Simulation summary

TaW3Mo3 (space group Cm), (001) in-plane biaxial strain of -0.5% | LDA | DOS near E_F (about ±0.2 eV) 0.465 states/eV per atom
NbWS4 (space group P-6m2), (0001) in-plane biaxial strain of +1.6% | rev-vdW-DF2 | DOS near E_F (about ±0.2 eV) 0.455 states/eV per atom | strain-induced change in total energy 7.440 meV per atom | average in-plane normal stress (+ tensile, − compressive) 4.000 GPa
In4N3As (space group Pmm2), at a pressure of 20 GPa | PBEsol | DOS near E_F (about ±0.2 eV) 0.099 states/eV per atom
HfMoCN (space group P3m1) | PBE | DOS near E_F (about ±0.2 eV) 0.348 states/eV per atom | average Fermi velocity 3.602 10⁵ m/s
NbSnS4, atomically thin sheet | PBE | DOS near E_F (about ±0.2 eV) 0.465 states/eV per atom
Be2YNbSi2 (space group P-3m1), +2% biaxial strain in the (0001) plane | r²SCAN | DOS near E_F (about ±0.2 eV) 0.199 states/eV per atom
W3SiC4 (space group P-43m) | r²SCAN | DOS near E_F (about ±0.2 eV) 0.468 states/eV per atom
Ni4AgCuSn2 (space group R-3m) | PBEsol | DOS near E_F (about ±0.2 eV) 0.564 states/eV per atom
TiCoCuAl (space group P4mm) | PBE | DOS near E_F (about ±0.2 eV) 0.714 states/eV per atom | average Fermi velocity 2.940 10⁵ m/s
CoTe2 (space group P-3m1) | rev-vdW-DF2 | DOS near E_F (about ±0.2 eV) 0.505 states/eV per atom | average Fermi velocity 5.680 10⁵ m/s | relative energy E_rel (reference: Pnnm structure) -22.58 meV per atom
La2Co2AlAs (space group P4mm) | PBEsol | DOS near E_F (about ±0.2 eV) 0.671 states/eV per atom | spin polarization near the Fermi level 22.23 % | maximum spin magnetic moment on a single atom 0.585 μB
Cu3Au5 (space group I4/mmm) | WC | DOS near E_F (about ±0.2 eV) 0.287 states/eV per atom